Simulation summary

When the dissociation step *Rh(CH2CHCH2)(CO)2 → *Rh(CH2CHCH2)(CO) + *CO on H/Rh(111) with 9.9 H atoms per nm² already on the surface (1.01 nm² surface supercell) is calculated with harmonic transition-state theory on RPBE//rev-vdW-DF2 (remark: may be too fast, as any rise to the separated fragments isn't counted), the log10 k_fwd (s⁻¹) at 200 °C is 11.1, the log10 k_fwd (s⁻¹) at 300 °C is 11.3, the log10 k_fwd (s⁻¹) at 400 °C is 11.5 and the log10 of the reactive uptake coefficient at 300 °C, excluding site blocking by the layer is 0.0.
We ran harmonic transition-state theory on r²SCAN+rVV10//rev-vdW-DF2 on the reaction dmap* + HI* → Hdmap* + I* on Cu(111) (Hdmap: 1-dimethylamino-2-propanol, dmap: 1-dimethylamino-2-propoxide) (remark: the same calculation in rev-vdW-DF2 missed its lab check on barriers; a lower path, on which other bonds change too, may exist) and found that its log10 of the forward rate coefficient in s⁻¹ per surface site at 200 °C, for unit coverages of the reactants is 7.4, its log10 of the forward rate coefficient in s⁻¹ per surface site at 300 °C, for unit coverages of the reactants is 8.3, its log10 of the forward rate coefficient in s⁻¹ per surface site at 400 °C, for unit coverages of the reactants is 8.8 and its log10 of the backward rate constant in site⁻¹ s⁻¹ at 300 °C and unit coverages is -2.0.
We ran harmonic transition-state theory on RPBE//rev-vdW-DF2 on the formation of Ir(CH2CHCH2)2* and CH2CHCH2* from Ir(CH2CHCH2)3* on iridium (111) precovered with CO at an areal density of 5.6 × 10¹⁴ cm⁻² (1.61 nm² surface supercell) (remark: the barrier may be too high, as the path starts above the reactants' lowest state; no saddle was found on the path; may be too fast, as any rise to the separated fragments isn't counted; the reactant is unbound in this method, so this means little) and found that its log10 k_fwd (s⁻¹) at 200 °C is 3.5, its log10 k_fwd (s⁻¹) at 300 °C is 5.3 and its log10 k_fwd (s⁻¹) at 400 °C is 6.6.
When the reaction (CH3)3CNH2* → CH3C(CH2)(CH3)NH2* + H* on Ru(0001) precovered with 1.3 COD per nm² (1.59 nm² cell, cod: 1,5-cyclooctadiene) is calculated with harmonic transition-state theory on RPBE//rev-vdW-DF2 (remark: may be too fast, as any rise to the separated fragments isn't counted), the log10 k_fwd (s⁻¹) at 200 °C is 4.6, the log10 k_fwd (s⁻¹) at 300 °C is 6.0 and the log10 k_fwd (s⁻¹) at 400 °C is 7.0.
When the Zr(CH3)2* + H* → Zr(CH3)* + CH4* step on Al-terminated ZrAl3(110) with the D0₂₃ structure is calculated with harmonic transition-state theory on optB88-vdW//rev-vdW-DF2 (remark: the same calculation in rev-vdW-DF2 missed its lab check on barriers; the saddle is only one stage's, and another may be higher; DFT didn't follow the whole path), the log10 of the forward rate coefficient in s⁻¹ per surface site at 200 °C, for unit coverages of the reactants is 4.1, the log10 of the forward rate coefficient in s⁻¹ per surface site at 300 °C, for unit coverages of the reactants is 5.8, the log10 of the forward rate coefficient in s⁻¹ per surface site at 400 °C, for unit coverages of the reactants is 7.0 and the log10 of the backward rate constant in site⁻¹ s⁻¹ at 300 °C and unit coverages is 4.8.
We ran harmonic transition-state theory on r²SCAN+rVV10//rev-vdW-DF2 on the reaction SiOCH3* → CH3O* + Si* on Si-terminated ZrSi2(021) (axes c < a < b) (remark: the same calculation in rev-vdW-DF2 missed its lab check on barriers) and found that its log10 k_fwd (s⁻¹) at 200 °C is -1.6, its log10 k_fwd (s⁻¹) at 300 °C is 0.8, its log10 k_fwd (s⁻¹) at 400 °C is 2.4 and its log10 of the backward rate constant in site⁻¹ s⁻¹ at 300 °C and unit coverages is -2.6.
When the dissociation of adsorbed CH3CH2CH into adsorbed CH3CH2C and H on Mo/Si-terminated tetragonal MoSi2(110) is calculated with harmonic transition-state theory on rev-vdW-DF2 (remark: this method missed its lab check on barriers), the log10 k_fwd (s⁻¹) at 200 °C is 12.3, the log10 k_fwd (s⁻¹) at 300 °C is 12.5, the log10 k_fwd (s⁻¹) at 400 °C is 12.7 and the log10 of the backward rate constant in site⁻¹ s⁻¹ at 300 °C and unit coverages is 7.4.
We ran harmonic transition-state theory on RPBE//rev-vdW-DF2 on CF2C(OH)CHC(CF3)OH* → CF3C(O)CHC(CF2)OH* + H* on η2-CuAl(001) (Al/Cu-terminated, axis convention b < c < a) and found that its log10 k_fwd (s⁻¹) at 200 °C is 6.0, its log10 k_fwd (s⁻¹) at 300 °C is 7.3, its log10 k_fwd (s⁻¹) at 400 °C is 8.2, its log10 of the backward rate constant in site⁻¹ s⁻¹ at 300 °C and unit coverages is 0.5 and its log10 of the reactive uptake coefficient per gas-surface collision at T = 300 °C is -5.6.
When the surface reaction AlH(Me-amd)(ads) → AlH(ads) + Me-amd(ads) on Co(0001) (Me-amd: N,N'-dimethylacetamidinate) is calculated with harmonic transition-state theory on RPBE//rev-vdW-DF2, the log10 k_fwd (s⁻¹) at 200 °C is -12.1, the log10 k_fwd (s⁻¹) at 300 °C is -8.3, the log10 k_fwd (s⁻¹) at 400 °C is -5.6 and the log10 of the backward rate constant in site⁻¹ s⁻¹ at 300 °C and unit coverages is 6.6.
When the reaction MoO2(acac)2* → MoO2(CH3C(O)CC(CH3)O)(acac)* + H* on Mo(110) precovered with 1.7 acac per nm² (1.75 nm² cell, acac: acetylacetonate) is calculated with harmonic transition-state theory on rev-vdW-DF2 (remark: this method missed its lab check on clean surfaces' barriers; the barrier may be too high, as the path starts above the reactants' lowest state; the layer rearranges into a higher form than its reference, and a lower one may exist; the search may have missed a lower arrangement of the layer; may be too fast, as any rise to the separated fragments isn't counted), the log10 k_fwd (s⁻¹) at 200 °C is 5.4, the log10 k_fwd (s⁻¹) at 300 °C is 6.8, the log10 k_fwd (s⁻¹) at 400 °C is 7.8 and the log10 of the reactive uptake coefficient at 300 °C, excluding site blocking by the layer is 0.0.
When the elementary step SiH2I2* → SiH2I* + I* on the I-precovered (5.9 per nm²) Si-terminated Mo3Si(110) surface (1.35 nm² surface supercell) is calculated with harmonic transition-state theory on r²SCAN+rVV10//rev-vdW-DF2 (remark: the same calculation in rev-vdW-DF2 missed its lab check on clean surfaces' barriers; only an estimate, as no saddle converged), the log10 k_fwd (s⁻¹) at 200 °C is -8.3, the log10 k_fwd (s⁻¹) at 300 °C is -4.8, the log10 k_fwd (s⁻¹) at 400 °C is -2.3 and the log10 of the backward rate constant in site⁻¹ s⁻¹ at 300 °C and unit coverages is 8.3.
When the reaction Ru(Me-amd)2(CO)2* → Ru(CH3NC(CH3)NCH2)(Me-amd)(CO)2* + H* on Al-terminated RuAl(100) precovered with 2.5 CH3 per nm² (1.61 nm² cell, Me-amd: N,N'-dimethylacetamidinate) is calculated with harmonic transition-state theory on r²SCAN+rVV10//rev-vdW-DF2 (remark: the same calculation in rev-vdW-DF2 missed its lab check on clean surfaces' barriers; the barrier may be far too high, as the path may not begin at the reactant's lowest pose; may be too fast, as any rise to the separated fragments isn't counted), the log10 k_fwd (s⁻¹) at 200 °C is -2.8, the log10 k_fwd (s⁻¹) at 300 °C is 0.1 and the log10 k_fwd (s⁻¹) at 400 °C is 2.1.
When the reaction Ni(CH2CHCH2)2* → Ni(CH2CHCH2)(CH2CCH2)* + H* on Ni-terminated δ-Ni2Si(100) (axes b < a < c) precovered with 6.7 CH3 per nm² (1.05 nm² surface supercell) is calculated with harmonic transition-state theory on r²SCAN+rVV10//rev-vdW-DF2 (remark: the same calculation in rev-vdW-DF2 missed its lab check on clean surfaces' barriers; the layer rearranges into a higher form than its reference, and a lower one may exist; may be too fast, as any rise to the separated fragments isn't counted), the log10 k_fwd (s⁻¹) at 200 °C is 2.2, the log10 k_fwd (s⁻¹) at 300 °C is 3.9, the log10 k_fwd (s⁻¹) at 400 °C is 5.2 and the log10 of the reactive uptake coefficient at 300 °C, excluding site blocking by the layer is -8.2.
We ran harmonic transition-state theory on optB88-vdW//rev-vdW-DF2 on (CH3)3CNH2(ads) → (CH3)3CNH(ads) + H(ads) on Al3Ta(110) (Al termination, Al precoverage 17.2 nm⁻²) (1.4 nm² surface supercell) (remark: the same calculation in rev-vdW-DF2 missed its lab check on clean surfaces' barriers) and found that its log10 k_fwd (s⁻¹) at 200 °C is 3.4, its log10 k_fwd (s⁻¹) at 300 °C is 5.2, its log10 k_fwd (s⁻¹) at 400 °C is 6.4, its log10 of the backward rate constant in site⁻¹ s⁻¹ at 300 °C and unit coverages is 0.4 and its log10 of the reactive uptake coefficient per gas-surface collision at T = 300 °C is -3.3.
We ran harmonic transition-state theory on RPBE//rev-vdW-DF2 on SiH4* → SiH3* + H* on Si-terminated C54-TiSi2(111) with 15.4 F/nm² preadsorbed (1.36 nm² surface supercell) (remark: the surface itself rearranges; the layer rearranges into a lower form than its reference; the layer has a lower arrangement that the search missed; counts from the reactant's rearranged layer; may include a further rebuilding of the surface; the barrier may be too low, as DFT didn't follow the whole path; the reactant is unbound in this method, so this means little) and found that its log10 k_fwd (s⁻¹) at 200 °C is -8.3, its log10 k_fwd (s⁻¹) at 300 °C is -5.0 and its log10 k_fwd (s⁻¹) at 400 °C is -2.6.
We ran harmonic transition-state theory on rev-vdW-DF2 on surface decomposition of NiI2* to NiI* + I* on the Al termination of NiAl(100) (remark: this method missed its lab check on barriers) and found that its log10 k_fwd (s⁻¹) at 200 °C is 12.0, its log10 k_fwd (s⁻¹) at 300 °C is 12.0, its log10 k_fwd (s⁻¹) at 400 °C is 12.1 and its log10 of the backward rate constant in site⁻¹ s⁻¹ at 300 °C and unit coverages is 10.6.
When the elementary step Al(CH2CHCH2)Cl* + * → AlCl* + CH2CHCH2* on Al-terminated Ni2Al3(10-11) is calculated with harmonic transition-state theory on RPBE//rev-vdW-DF2, the log10 k_fwd (s⁻¹) at 200 °C is 7.5, the log10 k_fwd (s⁻¹) at 300 °C is 8.6, the log10 k_fwd (s⁻¹) at 400 °C is 9.4 and the log10 of the backward rate constant in site⁻¹ s⁻¹ at 300 °C and unit coverages is 2.9.
When H loss from adsorbed SiHCl3 to give SiCl3* and H* on the Ni/Si termination of NiSi(111) after preadsorption of 2.6 PF3/nm² (1.16 nm² surface supercell) is calculated with harmonic transition-state theory on optB88-vdW//rev-vdW-DF2 (remark: the same calculation in rev-vdW-DF2 missed its lab check on clean surfaces' barriers; may be too fast, as any rise to the separated fragments isn't counted), the log10 k_fwd (s⁻¹) at 200 °C is 3.5, the log10 k_fwd (s⁻¹) at 300 °C is 4.9, the log10 k_fwd (s⁻¹) at 400 °C is 6.0 and the log10 of the reactive uptake coefficient at 300 °C, excluding site blocking by the layer is -7.0.
When Cl loss from adsorbed AlCl3 to give AlCl2* and Cl* on the Al/Ir termination of IrAl(110) after preadsorption of 2.9 PF3/nm² (1.02 nm² surface supercell) is calculated with harmonic transition-state theory on RPBE//rev-vdW-DF2 (remark: may be too fast, as any rise to the separated fragments isn't counted), the log10 k_fwd (s⁻¹) at 200 °C is 9.7, the log10 k_fwd (s⁻¹) at 300 °C is 10.3, the log10 k_fwd (s⁻¹) at 400 °C is 10.7 and the log10 of the reactive uptake coefficient at 300 °C, excluding site blocking by the layer is -2.6.
We ran harmonic transition-state theory on RPBE//rev-vdW-DF2 on the reaction Hf(CH3O)(MeCp)2(NH)* + H* → Hf(MeCp)2(NH)* + CH3OH* on Hf/N-terminated HfN(100) (remark: a much lower path may exist; only an estimate, as no saddle converged) and found that its log10 of the forward rate coefficient in s⁻¹ per surface site at 200 °C, for unit coverages of the reactants is -8.4, its log10 of the forward rate coefficient in s⁻¹ per surface site at 300 °C, for unit coverages of the reactants is -4.5 and its log10 of the forward rate coefficient in s⁻¹ per surface site at 400 °C, for unit coverages of the reactants is -1.8.
When SiH2I2(ads) → SiH2I(ads) + I(ads) on tetragonal WSi2(112) (Si termination, Si precoverage 14.5 nm⁻²) (1.24 nm² surface supercell) is calculated with harmonic transition-state theory on RPBE//rev-vdW-DF2 (remark: the surface itself rearranges; the layer rearranges into a lower form than its reference; an adsorbed state may be short-lived; the barrier may be far too high, as the path may not begin at the reactant's lowest pose; the search may have missed a lower arrangement of the layer; the reactant is unbound in this method, so this means little), the log10 k_fwd (s⁻¹) at 200 °C is 9.3, the log10 k_fwd (s⁻¹) at 300 °C is 9.8 and the log10 k_fwd (s⁻¹) at 400 °C is 10.2.
We ran harmonic transition-state theory on r²SCAN+rVV10//rev-vdW-DF2 on the conversion of surface-bound WCl5 and AlH3Cl into surface-bound WHCl5 and AlH2Cl on W(110) (remark: the same calculation in rev-vdW-DF2 missed its lab check on barriers; the path's real top is probably higher; only an estimate, as no saddle converged) and found that its log10 of the forward rate coefficient in s⁻¹ per surface site at 200 °C, for unit coverages of the reactants is 1.9, its log10 of the forward rate coefficient in s⁻¹ per surface site at 300 °C, for unit coverages of the reactants is 3.6 and its log10 of the forward rate coefficient in s⁻¹ per surface site at 400 °C, for unit coverages of the reactants is 4.9.
We ran harmonic transition-state theory on rev-vdW-DF2 on the reaction CH2OH* → CH2* + OH* on Si-terminated HfSi(210) (axes b < c < a) (remark: this method missed its lab check on barriers) and found that its log10 k_fwd (s⁻¹) at 200 °C is 10.2, its log10 k_fwd (s⁻¹) at 300 °C is 10.8, its log10 k_fwd (s⁻¹) at 400 °C is 11.2 and its log10 of the backward rate constant in site⁻¹ s⁻¹ at 300 °C and unit coverages is -6.0.
When the reaction CH3C(O)O* → CH3CO* + O* on Pt(111) is calculated with harmonic transition-state theory on rev-vdW-DF2 (remark: this method missed its lab check on barriers), the log10 k_fwd (s⁻¹) at 200 °C is -3.0, the log10 k_fwd (s⁻¹) at 300 °C is -0.4, the log10 k_fwd (s⁻¹) at 400 °C is 1.5 and the log10 of the backward rate constant in site⁻¹ s⁻¹ at 300 °C and unit coverages is 5.1.
We ran harmonic transition-state theory on r²SCAN+rVV10//rev-vdW-DF2 on the reaction cyclo[CH2CH2CHCHCH]* → CpH* + H* on Al/Cu-terminated θ-CuAl2(101) (remark: the same calculation in rev-vdW-DF2 missed its lab check on barriers) and found that its log10 k_fwd (s⁻¹) at 200 °C is 6.5, its log10 k_fwd (s⁻¹) at 300 °C is 7.7, its log10 k_fwd (s⁻¹) at 400 °C is 8.6 and its log10 of the backward rate constant in site⁻¹ s⁻¹ at 300 °C and unit coverages is 8.9.
We ran harmonic transition-state theory on rev-vdW-DF2 on the reaction SiHCl3* → SiHCl2* + Cl* on Si-terminated CoSi2(111) precovered with 4.0 (Cp) per nm² (1.49 nm² cell) (remark: this method missed its lab check on clean surfaces' barriers; the layer has a lower arrangement that the search missed; the barrier may be too low, as DFT didn't follow the whole path) and found that its log10 k_fwd (s⁻¹) at 200 °C is -6.2, its log10 k_fwd (s⁻¹) at 300 °C is -2.9, its log10 k_fwd (s⁻¹) at 400 °C is -0.5 and its log10 of the reactive uptake coefficient at 300 °C, excluding site blocking by the layer is -15.4.
When Cl loss from adsorbed Si2Cl6 to give SiCl2SiCl3* and Cl* on the Co/Si termination of CoSi(100) after preadsorption of 3.4 CO/nm² (1.17 nm² surface supercell) is calculated with harmonic transition-state theory on optB88-vdW//rev-vdW-DF2 (remark: the same calculation in rev-vdW-DF2 missed its lab check on clean surfaces' barriers; may be too fast, as any rise to the separated fragments isn't counted), the log10 k_fwd (s⁻¹) at 200 °C is 11.6, the log10 k_fwd (s⁻¹) at 300 °C is 11.8 and the log10 k_fwd (s⁻¹) at 400 °C is 11.9.